DFT results

PBEsol run on CaLa2CoO6 in R-3, neutral Ca-on-La antisite, 30-atom cell, from the pure elements finished: formation enthalpy = 2.7 eV
HSE06 run on Sr3MgAg8 in Cm, neutral Ag vacancy (site 2 of 4), 36-atom cell, from the pure elements (remark: doubtful: it includes the strain energy of another functional's geometry) finished: formation enthalpy = 0.8 eV
rev-vdW-DF2 run on LaAlGe (lanthanum aluminum germanide) in P-6m2, neutral Al monovacancy (V_{Al}), 24-atom supercell, referenced to the pure elements finished: formation enthalpy = 0.6 eV
PET-OMAD-S (machine-learned potential) run on ordered Ba0.5Sr0.5AgZn in P-3m1, neutral Ag monovacancy (V_{Ag}), 24-atom supercell, referenced to the pure elements finished: formation enthalpy = 0.9 eV
LDA run on W3VS5Se3 in P3m1, neutral W monovacancy (v_{W}) (site 2 of 3), 36-atom supercell, referenced to the pure elements (remark: doubtful: it includes the strain energy of another functional's geometry) finished: formation enthalpy = 6.0 eV
rSCAN run on Cd5ZnSe5Te in Pmm2, neutral Cd monovacancy (V_{Cd}) (site 3 of 5), 24-atom supercell, referenced to the pure elements (remark: doubtful: it includes the strain energy of another functional's geometry) finished: formation enthalpy = 2.8 eV
r2SCAN+SOC run on Ta2IrAl3 in P6_3/mmc, neutral antisite Ir on the Ta sublattice (Ir_{Ta}), 36-atom supercell, referenced to the pure elements (remark: doubtful: it includes the strain energy of another functional's geometry) finished: formation enthalpy = 0.3 eV
r²SCAN run on CSiO4 in P2_1, neutral O monovacancy (V_{O}) (site 2 of 4), 24-atom supercell, referenced to the pure elements finished: formation enthalpy = 4.7 eV
BEEF-vdW run on Sr2Cu3NiAs4 in P-4m2, neutral As monovacancy (V_{As}) (site 2 of 3), 30-atom supercell, referenced to the pure elements (remark: doubtful: it includes the strain energy of another functional's geometry) finished: formation enthalpy = 0.3 eV
PBEsol run on PdCoGe in P-62m, neutral Co-on-Ge antisite (next to 3 Co, 2 Ge and 6 Pd), 27-atom cell, from the pure elements (remark: not the ground state) finished: formation enthalpy = 1.3 eV
LDA run on tetragonal antiperovskite Li2HOCl, neutral H monovacancy (V_{H}), 40-atom supercell, referenced to the pure elements (remark: doubtful: it includes the strain energy of another functional's geometry) finished: formation enthalpy = 3.4 eV
PBEsol run on La2Rh4ZnGa3 in P-4m2, neutral Rh monovacancy (V_{Rh}) (site 2 of 3), 30-atom supercell, referenced to the pure elements finished: formation enthalpy = 1.8 eV
MACE-MPA-0 (machine-learned potential) run on Ti3MnFe2 in P4/mmm, neutral Mn-on-Fe antisite, 24-atom cell, from the pure elements finished: formation enthalpy = 0.3 eV
r²SCAN run on ordered Sn0.5Ge0.25Si0.25 in P-6m2, neutral Li at an interstitial site (Li_{i}), 32-atom supercell, referenced to the pure elements finished: formation enthalpy = -0.1 eV
optB88-vdW run on Cd3Zn4Te7 in P1, neutral Cd monovacancy (V_{Cd}) (site 3 of 3), 42-atom supercell, referenced to the pure elements (remark: doubtful: it includes the strain energy of another functional's geometry) finished: formation enthalpy = 2.0 eV
r²SCAN run on Ca2Pt4CuSi3 in P-4m2, neutral Ca-on-Si antisite (4-fold site), 30-atom cell, from the pure elements finished: formation enthalpy = 0.8 eV